Formula, Symmetry, Theory, Result
NiBa₃O₅, I4/mcm, r2SCAN+U, μ_Ni 1.92 μ_B
MgScTiS4, Imma, DFT-r2SCAN, μ_Ti 0.79 μ_B
PtFr₄O₄, I4/m, r2SCAN+rVV10, μ_Pt 0.65 μ_B; μ_O 0.26 μ_B
MnZn₂CuS₄, I4̄2m, DFT-r2SCAN, μ_Cu -0.23 μ_B; μ_Mn 3.93 μ_B; μ_S -0.05 μ_B